{"formula": "La4YSc", "sg": "Cmmm, orthorhombic", "xc": "r²SCAN", "bulk modulus B0 [GPa]": 28}
{"formula": "FeTiO3 (iron(II) titanate)", "sg": "Cmcm, orthorhombic", "xc": "r2SCAN+U shifted to the HSE06 gap", "refractive index for 589 nm light polarised parallel to the a-axis": 1.96, "index of refraction for b-polarized light (589 nm)": 2.08, "refractive index nc at 589 nm": 1.97, "lab value": "FeTiO3 (ilmenite, R-3): refractive index 2.7 (at 589 nm, in the basal plane)"}
{"formula": "YNiPd2Ga4", "sg": "R-3m, rhombohedral", "xc": "r²SCAN", "electron occupation of the 4s subshell per gallium atom": 1.1, "occupied Ga 4s band centre relative to EF [eV]": -7.05, "electron occupation of the 4p subshell per gallium atom": 2.2, "occupied Ga 4p band centre relative to EF [eV]": -3.73}
{"formula": "Sr2RhPd3Ge4", "sg": "P-4m2, tetragonal", "xc": "r²SCAN", "Re(ε) at 633 nm": -9.7, "imaginary part of the dielectric function at 633 nm": 13}
{"formula": "SrBe2N2", "sg": "I4/mcm, tetragonal", "xc": "r2SCAN with spin–orbit coupling", "SOC-induced valence-band spin splitting [meV]": 0.00, "valence-band spin-splitting strength αv [eV Å]": 0.00, "CB spin splitting [meV]": 0.00, "k-linear conduction-band spin-splitting coefficient [eV Å]": 0.00}
{"formula": "MnF3·3H2O", "sg": "P21/c, monoclinic", "xc": "r2SCAN+U+rVV10", "O–H nearest-neighbor distance [Å]": 0.97, "H–F nearest-neighbor distance [Å]": 1.65, "Mn–F nearest-neighbor distance [Å]": 1.82}
{"formula": "Nd6PuO12", "sg": "R-3", "xc": "r²SCAN", "n-type DOS effective mass [m0]": 16, "conduction band effective density of states Nc at 300 K [per cm³]": 1.7e+21, "energy offset of the next same-spin conduction band [eV]": 0.00, "separation between the spin-up and spin-down conduction band minima [eV]": 0.61, "effective mass of holes [m0]": 25, "density of states effective mass of holes [m0]": 9.5}
{"formula": "Th2Cu", "sg": "I4/mcm, tetragonal", "xc": "r²SCAN", "interband ε2 at 0.5 eV": 154, "interband ε2 at 0.75 eV": 103, "interband ε2 at 1 eV": 78, "interband ε2 at 1.25 eV": 60, "interband ε2 at 1.5 eV": 48, "interband ε2 at 2 eV": 31}
{"formula": "Na2LaYTe4", "sg": "P2/m, monoclinic", "xc": "r2SCAN+rVV10", "volume per atom [Å³ per atom]": 32.7}
{"formula": "ThTl", "sg": "Pbcm, orthorhombic", "xc": "r²SCAN", "average Bader volume of Th [Å³]": 27.9, "average Bader volume of Tl [Å³]": 31.8}
{"formula": "CoNi6Cu2", "sg": "P-6m2, hexagonal", "xc": "r²SCAN", "magnetization M [μB/atom]": 0.65}
{"formula": "Ra2SrReO6", "sg": "R-3, rhombohedral", "xc": "r²SCAN", "Re-site μ_spin magnitude (incl. SOC) [μ_B]": 0.41, "net spin moment with SOC [μB per formula unit]": 0.92}